DFT (PBEsol) predicts that RuWO5 [Pmma] has a bulk modulus B of 203 GPa. PET-OMat-S (machine-learned potential) predicts that MnNiP [P4/nmm] has a bulk modulus B of 178 GPa.